Simulation summary

Within PET-OMat-S (machine-learned potential), the (100) surface of LiMnPO4 (I-4) (7.2 Å film) is found to have a surface energy of 0.61 J/m2.
The (010) surface of HfZr4N5 (Immm) (4.5 Å film) was studied in vdW-DF (remark: doubtful: it includes the strain energy of another functional's geometry), where its surface energy equals 1.42 J/m2.
a (112̄0)-oriented rhombohedral bismuth surface (9.2 Å thick film) was studied in GGA-PBEsol, where its surface energy equals 0.44 J/m2. When Bi (phase not stated) is measured, the mean surface energy is 0.55 J/m² (523 K).
Within DFT-LDA, a (010)-oriented monoclinic ordered Ag₂Se₀.₅Te₀.₅ surface (Pc) (8.7 Å thick film) (remark: doubtful: it includes the strain energy of another functional's geometry) is found to have a surface energy of 0.50 J/m2.